DFT results

* Ti3HfSi2Ge2 (space group Fmmm, orthorhombic): PBEsol (remark: doubtful: the cell and its end members may not have kept one structure) mixing energy relative to Ti2SiGe and Hf2SiGe in the Pmmm structure 17.77 meV atom⁻¹